Simulation summary

At the r2SCAN level, a Zn atom (with a share of the trapped electrons; neighbours O at 1.93 and 1.97 Å; nearest metal Zn at 2.47 Å; 1.83 Å from the defect) at an O vacancy (charge 0; the missing O was bonded to 5 Zn; nearest metals Zn at 1.7 Å, Zn at 1.8 Å, Zn at 2.0 Å, Zn at 2.1 Å and Zn at 2.5 Å) in a-InZnO (In:Zn = 1:2) (remark: not checked against measurements; a learned potential made the glass; it may ionize in a larger cell; with the core hole its sign may differ) shows an initial-state Zn 1s core-level shift (CLS) from the mean Zn binding energy in the defect-free film of 1.04 eV and a defect-induced initial-state shift in the Zn 1s binding energy of the same atom of 0.29 eV. At the r2SCAN level, a Zn atom (bonded to 4 O; 1.84 Å from the defect) at an O vacancy (charge +2; the missing O was bonded to 4 Zn; nearest metals Zn at 1.8 Å, Zn at 2.1 Å, Zn at 2.4 Å, Zn at 2.5 Å and Ga at 3.0 Å) in a-GaZnO (Ga:Zn = 1:1) (remark: not checked against measurements; a learned potential made the glass; without the cell's charged background, about 0.2 eV higher per unit of positive charge; with the core hole its sign may differ) shows an initial-state Zn 1s core-level shift (CLS) from the mean Zn binding energy in the defect-free film of 0.45 eV and a defect-induced initial-state shift in the Zn 1s binding energy of the same atom of 0.20 eV.